r²SCAN+D4 run on Ag1 F4 I1 (I4/mcm, tetragonal) finished: net magnetization = 0.00 μ_B/atom
r²SCAN+rVV10 run on Br3 Li2 Pr1 (R3m, rhombohedral) (remark: 4f moments left out) finished: net magnetization = 0.00 μ_B/atom
DFT (PBEsol) run on RbIn2Ga2P2 (Immm) finished: net magnetization = 0.00 μ_B/atom
DFT (r2SCAN) run on Ba1 Ga1 H5 (P6₃mc, hexagonal) finished: net magnetization = 0.00 μ_B/atom
r²SCAN+rVV10 run on In6 S1 Se11 Tl6 (C2/m, monoclinic) finished: net magnetization = 0.00 μ_B/atom
DFT (r2SCAN) run on Al1 Ge1 Na1 (P4/nmm, tetragonal) finished: net magnetization = 0.00 μ_B/atom
DFT (r2SCAN) run on S4 Ta1 Ti1 (P3̄m1, trigonal) finished: net magnetization = 0.00 μ_B/atom
r²SCAN+rVV10 run on Rb1 S8 Zr4 (I4/m, tetragonal) finished: net magnetization = 0.00 μ_B/atom